Calculated properties

DFT-r2SCAN predicts that O_i near the a-ZrO2/a-SiO2 interface (d = 0.4 Å into a-ZrO2 (interface 1), coordination 1 O + 1 Zr for charge +2 and 1 Si + 1 Zr for charge -2) (remark: one site in one model; one charge is only metastable; the glass itself may hold the carrier; includes a wider rearrangement of the stack; not converged with the cell's size; the same calculation in HSE06 missed its lab check) has a defect level (+2/+1) above E_V of a-ZrO2 of -0.19 eV.